Calculated properties

| formula | space group | functional | calculated band gap [eV] |
|---|---|---|---|
| ordered CdSe$_{0.75}$Te$_{0.25}$ | R$\bar{3}$m | r²SCAN+rVV10 | 0.00 |